Simulation summary

Calculations on HfTiCSb in P-6m2 (on the lattice of HfZrCSb) with r2SCAN-L yield a calculated electronic band gap of 0.00 eV.
Calculations on LaPdSb in F-43m with HSE06 yield a volume per atom of 26.3 Å³/atom.
Experimentally, ZnGeP2 (I-42d) has a density of 4.17 g/cm³ (chalcopyrite) and a = 5.46 Å (chalcopyrite, X-ray diffraction). With GGA-PBEsol, we obtain for chalcopyrite-type zinc germanium phosphide a volumetric mass density of 4.212 g/cm³, an average nearest-neighbor distance ⟨dNN⟩ of 2.336 Å, an a of 5.426 Å, a unit-cell parameter c of 10.71 Å and a ⟨dNN⟩ (Ge site, 4-fold coordination) of 2.333 Å.
Calculations on PbZn4S3Se2 in C2/m with r²SCAN yield a ⟨dNN⟩ (Zn site, 6-fold coordination) of 2.654 Å.
Calculations on LiTaN2 in R-3m with GGA-PBEsol yield a calculated electronic band gap of 1.12 eV.
Calculations on SrPtSb in P6_3/mmc with PBEsol+SOC yield an average DOS within approximately ±0.2 eV of the Fermi level of 0.732 states/eV per atom.
Calculations on ordered MgS0.2Te0.8 in Imm2 with LDA yield a volume per atom of 30.0 Å³/atom.
With r²SCAN, we obtain for YZnSn2 in P4/nmm (+1% biaxial strain in the (001) plane) an a of 4.380 Å, a unit-cell parameter c of 9.803 Å, a volumetric mass density of 6.918 g/cm³, an average nearest-neighbor distance ⟨dNN⟩ of 2.965 Å, a minimum distance from Sn to its nearest neighbors of 2.794 Å and a maximum distance from Sn to its first-shell neighbors of 3.303 Å.
Calculations on RuW2AlN4 in P3m1 with mBEEF yield an average DOS within approximately ±0.2 eV of the Fermi level of 0.531 states/eV per atom.
Calculations on Au2SbAsS4 in P1 (-3% biaxial strain in the (010) plane, other dimensions held) with GGA-PBEsol (remark: doubtful) yield a mean clamped-ion dielectric constant of 11.97 and an isotropically averaged refractive index n(λ → ∞) of 3.459.
With LDA, we obtain for HfW2TiO8 in Imm2 (on the lattice of HfZr2TiO8) a magnetic moment of 0.00 μ_B/atom.
With r2SCAN+D3(BJ)-ATM, we obtain for Cs2SeF2Br4 in I4/mmm a harmonic average of the effective mass of holes over crystal directions of 1.327 m0 and a largest normal-mode wavenumber at the simulation cell's Brillouin-zone center of 448.0 1/cm.